Calculated properties

| Compound | System | Method | Remark | Result |
|---|---|---|---|---|
| amorphous Ga-Zn mixed oxide with a molar Ga-to-Zn ratio of 1:1 | Ga atom (bonded to 5 O and 1 H; to 5 O without the defect; 1.80 Å from the defect) at interstitial H (charge -1; as H on metal; nearest metals Zn at 1.7 Å, Ga at 1.8 Å, Zn at 3.1 Å, Zn at 3.2 Å and Ga at 3.2 Å) | LAK on r²SCAN geometries | such values missed their lab check; a learned potential made the glass; usually not the lowest form at this charge | quadrupole coupling C_Q of ⁷¹Ga -12.2 MHz |
| polar Pca2_1 Hf₀.₅Zr₀.₅O₂(111) slab between the (0001) faces of two ruthenium electrodes shorted together | 6 cation planes thick, ordered alloy, hcp Ru strained to fit the film, abrupt single-domain model, polarization counted from cubic fluorite, with Sc in place of all the outermost cations and 1/2 O removed for each outermost cation at its top interface, at the bottom electrode | TASK on r²SCAN+rVV10 geometries | the same calculation in r2SCAN+rVV10 missed its lab check; includes any change in the interface's bonding | change in the electron barrier on polarization switching (pointing away from the electrode minus toward it) -0.20 eV |
| amorphous Si₃N₄ surface terminated with 4.3 NH₂ and 4.3 NH per nm² | etch step (*N)Si(OH)3 + H2O(g) + H2O(g) → *NH + H2O(g) + Si(OH)4(g) (H2O breaking the last Si-N back bond, with a second H2O as the proton's relay; once the site has reacted with 2 H2O), at the Si that starts bonded to O at 1.62, O at 1.64, O at 1.64 and N at 1.75 Å, whose 1.75 Å bond breaks, 1.16 nm² cell | HSE06-D3(BJ)//r²SCAN+rVV10 | its edge-sharing tetrahedra may be unusually reactive; one patch of a glass that a learned potential made; one site of one small amorphous model; the surface is metastable, as it has a lower form | computed gap of the thin slab with its surface states (after the step, with any gaseous product gone) 4.46 eV; highest occupied level of the slab (after the step, with any gaseous product gone, relative to vacuum) -5.30 eV; lowest unoccupied level of the slab (after the step, with any gaseous product gone, relative to vacuum) -0.84 eV |
| clean Ge(111)-2×2 with adatoms | reaction Si3H8(g) → Si2H5* + SiH3* (dissociative adsorption; Si2H5 goes to the Ge rest atom and SiH3 to the Ge adatom) at an adatom and the nearest rest atom (bare Ge and bare Ge), 1.66 nm² cell | r²SCAN+rVV10 | this method missed its lab check on barriers | activation barrier (from the adsorbed state) 0.69 eV; transition-state energy (relative to the separated reactants) 0.24 eV; reverse barrier 1.67 eV; overall barrier (largest rise from any state to a later one) 0.69 eV |
| non-crystalline SiO₂ with 1 mol of OH per 6 mol of Si (simulation cell Si₃₆O₇₅H₆) | reaction Si-OH + HBr → Si-Br + H2O of one molecule with one Si-OH bond, at one 1.62 Å bond picked for a low product, with the attacked Si bonded to 4 O, and the leaving O to 1 H and 1 Si at an angle of 118° to the bond | transition-state theory on r²SCAN+rVV10 | not checked against measurements; the glass is a bond-switching model; may be several orders of magnitude too high; rough, as the saddle's unstable mode wasn't resolved; no tunnelling or back reaction | log10 of the rate constant in s⁻¹ (once the molecule is beside the bond, 25 °C) -12.3; log10 of the rate per bond in s⁻¹ (in equilibrium with the gas at 1 bar, 25 °C) -12.4 |
| gaseous Hf(OMe)4(py) | name: tetramethoxo(pyridine)hafnium | G0W0@ωB97X-D3(BJ)//ωB97X-D3(BJ) | not checked against measurements | binding energy of occupied level 19 (counted from the highest, with levels of like energy grouped) 18.2 eV; binding energy of occupied level 20 (counted from the highest, with levels of like energy grouped) 21.1 eV; binding energy of occupied level 21 (counted from the highest, with levels of like energy grouped) 21.2 eV; binding energy of occupied level 22 (counted from the highest, with levels of like energy grouped) 24.6 eV; binding energy of occupied level 23 (counted from the highest, with levels of like energy grouped) 25.7 eV; binding energy of occupied level 24 (counted from the highest, with levels of like energy grouped) 29.3 eV |
| 2H-molybdenum(IV) telluride | Ge_Mo | r²SCAN+rVV10 | the spin is unsure | unpaired electrons (charge +2) 0.0; unpaired electrons (charge 0) 2; unpaired electrons (charge -1) 1; unpaired electrons (charge -2) 0.0; local moment on the Ge atom (charge 0, in its PAW sphere) 0.01 μB; local moment on the Ge atom (charge -1, in its PAW sphere) 0.01 μB |
| otherwise clean GaAs(110) | reaction PH3(g) + Cl* → PH2* + HCl(g) (exchange with a surface group; the molecule's H atom bonds to the surface group's Cl atom, and the rest of the molecule stays on the surface) at a surface Ga atom, a neighbouring As bears H, 1.35 nm² cell | rev-vdW-DF2//r²SCAN+rVV10 | not checked against measurements; a lower path may exist; the barrier may be largely the molecule's release from another site | activation barrier (from the adsorbed state) 1.47 eV; transition-state energy (relative to the separated reactants) 0.61 eV; reverse barrier (from the adsorbed products) 0.01 eV; overall barrier (largest rise from any state to a later one, desorption included) 1.81 eV |